When a freestanding 3.09 nm (100) film of cubic osmium monosilicide in Pm-3m (conduction along [011] at 300 K, 21 layers of atoms, each face ending in silicon) is calculated with RPBE on rescaled r2SCAN geometries (remark: not checked against measurements; functionals differ widely on its moments), the ballistic conductance per width is 19.5 G₀/nm, the ballistic conductance per cross-sectional area is 0.484 ×10¹⁵ S/m², the ratio to the bulk's ballistic conductance per area is 1.01 and the ratio to the bulk's conductivity (at the same constant relaxation time) is 0.700.

We ran PBEsol on rescaled r2SCAN geometries on a free-standing 1.11 nm thick (001) film of NiSi in Pnma (16 atomic layers, both faces Si-terminated and cut 0.59 Å above the next Ni layer, with 5.9 Cl atoms/nm² adsorbed in an ordered layer on the top face, 300 K, current along [010]) (remark: not checked against measurements) and found that its ballistic conductance per width is 8.51 G₀/nm, its ballistic conductance per cross-sectional area is 0.593 ×10¹⁵ S/m², its ratio to the bulk's ballistic conductance per area is 1.03, its ratio to the bulk's conductivity (at the same constant relaxation time) is 0.859 and its ratio to the clean film's ballistic conductance (along the same crystal direction) is 1.12.

We ran RPBE on rescaled r2SCAN geometries on a freestanding 1.16 nm (010) film of orthorhombic intermetallic Cu3Al in Pmmn (9-layer slab with symmetric mixed Al/Cu termination, a shorter than b, T = 300 K, transport along [100]) (remark: not checked against measurements) and found that its ballistic conductance per width is 13.7 G₀/nm, its ballistic conductance per cross-sectional area is 0.901 ×10¹⁵ S/m², its ratio to the bulk's ballistic conductance per area is 0.889 and its ratio to the bulk's conductivity (at the same constant relaxation time) is 0.924.

When a freestanding 3.01 nm (11-20) film of hexagonal osmium in P63/mmc (at 300 K, for charge transport in the [0001] direction in a slab of 22 atomic planes) is calculated with DFT (r2SCAN) (remark: not checked against measurements; magnetic here, unlike the bulk, perhaps spuriously; functionals differ widely on its moments), the ballistic conductance per width is 37.0 G₀/nm, the ballistic conductance per cross-sectional area is 0.952 ×10¹⁵ S/m², the ratio to the bulk's ballistic conductance per area is 0.662, the ratio to the bulk's conductivity (at the same constant relaxation time) is 0.448 and the share of the ballistic conductance in the majority spin channel is 53 %.

We ran PBEsol + non-self-consistent spin-orbit coupling on rescaled r2SCAN geometries on a freestanding 2.35 nm (112) film of tetragonal intermetallic Al3Hf in I4/mmm (D0_22, 10 atomic layers thick, T = 300 K, transport along [11-1]) (remark: not checked against measurements) and found that its ballistic conductance per width is 9.91 G₀/nm, its ballistic conductance per cross-sectional area is 0.327 ×10¹⁵ S/m², its ratio to the bulk's ballistic conductance per area is 0.682 and its ratio to the bulk's conductivity (at the same constant relaxation time) is 0.406.

When a freestanding 0.42 nm (110) film of cubic intermetallic OsAl in Pm-3m (at 300 K, for charge transport in the [001] direction in a slab of 2 atomic planes) is calculated with RPBE on rescaled r2SCAN geometries (remark: not checked against measurements), the ballistic conductance per width (Fermi level shifted by -0.2 eV) is 8.12 G₀/nm, the ballistic conductance per width (Fermi level shifted by -0.1 eV) is 8.27 G₀/nm, the ballistic conductance per width (Fermi level shifted by +0.1 eV) is 8.15 G₀/nm and the ballistic conductance per width (Fermi level shifted by +0.2 eV) is 7.40 G₀/nm.

We ran RPBE on rescaled r2SCAN geometries on a freestanding 1.86 nm (0001) film of hexagonal titanium in P63/mmc (at 300 K, for charge transport in the [1-100] direction in a slab of 8 atomic planes) (remark: not checked against measurements; functionals differ widely on its moments) and found that its ballistic conductance per width is 14.2 G₀/nm, its ballistic conductance per cross-sectional area is 0.588 ×10¹⁵ S/m², its ratio to the bulk's ballistic conductance per area is 0.978, its ratio to the bulk's conductivity (at the same constant relaxation time) is 0.821 and its share of the ballistic conductance in the majority spin channel is 52 %.

When a freestanding 2.29 nm (110) film of cubic platinum dialuminide in Fm-3m (at 300 K, for charge transport in the [1-10] direction in a slab of 11 atomic planes) is calculated with PBEsol on rescaled r2SCAN geometries (remark: not checked against measurements), the ballistic conductance per width is 20.8 G₀/nm, the ballistic conductance per cross-sectional area is 0.702 ×10¹⁵ S/m², the ratio to the bulk's ballistic conductance per area is 0.789 and the ratio to the bulk's conductivity (at the same constant relaxation time) is 0.613.

We ran DFT (r2SCAN) on a free-standing 1.09 nm thick (111) film of Al2Sc in Fd-3m (9 atomic layers, both faces Al-terminated and cut 1.64 Å above the next Sc layer, 300 K, current along [1-21]) (remark: not checked against measurements) and found that its ballistic conductance per width (Fermi level shifted by -0.2 eV) is 7.85 G₀/nm, its ballistic conductance per width (Fermi level shifted by -0.1 eV) is 7.47 G₀/nm, its ballistic conductance per width (Fermi level shifted by +0.1 eV) is 6.58 G₀/nm and its ballistic conductance per width (Fermi level shifted by +0.2 eV) is 5.11 G₀/nm.

We ran PBEsol + non-self-consistent spin-orbit coupling on rescaled r2SCAN geometries on a free-standing 0.44 nm thick (110) film of Os2Al3 in I4/mmm (2 atomic layers, 300 K, current along [1-1-1]) (remark: not checked against measurements) and found that its ballistic conductance per width is 2.61 G₀/nm, its ballistic conductance per cross-sectional area is 0.461 ×10¹⁵ S/m², its ratio to the bulk's ballistic conductance per area is 1.60 and its ratio to the bulk's conductivity (at the same constant relaxation time) is 1.22.

When a freestanding 4.1 nm (001) film of tetragonal tantalum arsenide in I41md (at 300 K, transport along the less conducting in-plane <100> axis, 28 atomic planes, top and bottom surfaces differ, upper one terminated by Ta) is calculated with RPBE on rescaled r2SCAN geometries (remark: not checked against measurements; the relaxation wasn't fully converged), the ballistic conductance per width (Fermi level shifted by -0.2 eV) is 13.8 G₀/nm, the ballistic conductance per width (Fermi level shifted by -0.1 eV) is 11.4 G₀/nm, the ballistic conductance per width (Fermi level shifted by +0.1 eV) is 5.64 G₀/nm and the ballistic conductance per width (Fermi level shifted by +0.2 eV) is 6.00 G₀/nm.

When a freestanding 1.9 nm (0001) film of hexagonal vanadium disilicide in P6222 (at 300 K, for charge transport in the [11-20] direction in a slab of 9 atomic planes) is calculated with DFT (r2SCAN) (remark: not checked against measurements; magnetic here, unlike the bulk, perhaps spuriously), the ballistic conductance per width (Fermi level shifted by -0.2 eV) is 6.86 G₀/nm, the ballistic conductance per width (Fermi level shifted by -0.1 eV) is 7.02 G₀/nm, the ballistic conductance per width (Fermi level shifted by +0.1 eV) is 6.33 G₀/nm and the ballistic conductance per width (Fermi level shifted by +0.2 eV) is 7.94 G₀/nm.

When a freestanding 1.1 nm (100) film of cubic cobalt monosilicide in P213 (20 atomic layers, Co/Si termination on both surfaces, each cut 0.87 Å above the next Co/Si layer, ordered Cl adlayer on the top surface at 5.2 atoms/nm², T = 300 K, transport along the lower-conductance in-plane <100> direction) is calculated with RPBE on rescaled r2SCAN geometries (remark: not checked against measurements; functionals differ widely on its moments), the ballistic conductance per width is 2.75 G₀/nm, the ballistic conductance per cross-sectional area is 0.192 ×10¹⁵ S/m², the ratio to the bulk's ballistic conductance per area is 2.54, the ratio to the bulk's conductivity (at the same constant relaxation time) is 1.76, the share of the ballistic conductance in the majority spin channel is 49 % and the ratio to the clean film's ballistic conductance (along the same crystal direction) is 0.690.

We ran RPBE on rescaled r2SCAN geometries on a freestanding 0.48 nm (10-10) film of hexagonal rhenium in P63/mmc (4 atomic layers, both surfaces Re-terminated and cleaved 0.80 Å above the next layer, T = 300 K, transport along [0001]) (remark: not checked against measurements) and found that its ballistic conductance per width is 6.96 G₀/nm, its ballistic conductance per cross-sectional area is 1.12 ×10¹⁵ S/m², its ratio to the bulk's ballistic conductance per area is 0.751 and its ratio to the bulk's conductivity (at the same constant relaxation time) is 0.667.

When a freestanding 5.08 nm (110) film of cubic intermetallic IrAl in Pm-3m (at 300 K, for charge transport in the [1-10] direction in a slab of 24 atomic planes) is calculated with DFT (r2SCAN) (remark: not checked against measurements), the ballistic conductance per width (Fermi level shifted by -0.2 eV) is 15.6 G₀/nm, the ballistic conductance per width (Fermi level shifted by -0.1 eV) is 16.7 G₀/nm, the ballistic conductance per width (Fermi level shifted by +0.1 eV) is 17.3 G₀/nm and the ballistic conductance per width (Fermi level shifted by +0.2 eV) is 20.1 G₀/nm.

When a freestanding 3.02 nm (0001) film of hexagonal molybdenum phosphide in P-6m2 (19 atomic layers, Mo-terminated on both sides, ordered F adlayer of 5.5 atoms/nm² on the top surface, T = 300 K, transport along [11-20]) is calculated with RPBE on rescaled r2SCAN geometries (remark: not checked against measurements), the ballistic conductance per width is 21.4 G₀/nm, the ballistic conductance per cross-sectional area is 0.546 ×10¹⁵ S/m², the ratio to the bulk's ballistic conductance per area is 0.903, the ratio to the bulk's conductivity (at the same constant relaxation time) is 0.574 and the ratio to the clean film's ballistic conductance (along the same crystal direction) is 0.918.

When a freestanding 0.66 nm (112) film of tetragonal niobium phosphide in I41md (thickness: 6 atomic layers, non-equivalent faces, top termination: Nb, top-side adsorbate: Cl (ordered, 3.4 atoms/nm²), T = 300 K, J ∥ [11-1]) is calculated with DFT (r2SCAN) (remark: not checked against measurements; magnetic here, unlike the bulk, perhaps spuriously; functionals differ widely on its moments), the ballistic conductance per width (Fermi level shifted by -0.2 eV) is 1.94 G₀/nm, the ballistic conductance per width (Fermi level shifted by -0.1 eV) is 1.94 G₀/nm, the ballistic conductance per width (Fermi level shifted by +0.1 eV) is 1.35 G₀/nm and the ballistic conductance per width (Fermi level shifted by +0.2 eV) is 1.26 G₀/nm.